formula, space group, case, functional, remark, spin population summed over all La atoms [electrons], spin population summed over all O atoms [electrons], spin population summed over all Zr atoms [electrons]
hexagonal La2O3, "P-3m1, #164", "substitutional Zr on the La site (Zr_La), charge 0, spin 1/2, about Cs symmetry", HSE06, this charge is never the stable one, 0.26, 0.42, 0.32